DFT results

Task: estimate the rev-vdW-DF2 result for Me-amd adsorbed on Ru(10-15) precovered with 23.6 B per nm² (1.35 nm² cell, Me-amd: N,N'-dimethylacetamidinate) (remark: the surface itself rearranges; the layer rearranges into a higher form than its reference, and a lower one may exist; the search may have missed a lower arrangement of the layer).
Answer: shortest adsorbate-to-substrate N–B bond distance 1.51 Å, max. C-N bond length (adsorbate) 1.46 Å and C–C bond length in the adsorbate 1.49 Å